Simulation summary

Crystal & Case & Method & Remark & Result \\
\hline
α-cristobalite SiO$_{2}$(101) with 4.9 single Si-OH groups per nm² & etch step (*O)SiF3 + HCl(g) → *OH + SiClF3(g) (HCl breaking the last Si-O back bond; once the site has reacted with 2 HF), 1.63 nm² slab cell & rev-vdW-DF2//r²SCAN+rVV10 & r2SCAN+rVV10 missed its lab check on barriers & activation barrier (from the adsorbed state) 1.36 eV; transition-state energy (relative to the separated reactants) 0.90 eV; reverse barrier (from the adsorbed products) 0.79 eV \\
Si(111):F with one F per top Si & etch step (*Si)3Si• + C2F6(g) → (*Si)3SiF + CF3(CF2)(g) (the dangling bond taking F from C2F6), 1.15 nm² slab cell & rev-vdW-DF2//r²SCAN+rVV10 & r2SCAN+rVV10 missed its lab check on barriers; semilocal DFT tends to lower or remove radicals' barriers & activation barrier (from the adsorbed state) 0.80 eV; transition-state energy (relative to the separated reactants) 0.60 eV; reverse barrier (from the adsorbed products) 1.08 eV; overall barrier (largest rise from any state to a later one, desorption included) 0.80 eV \\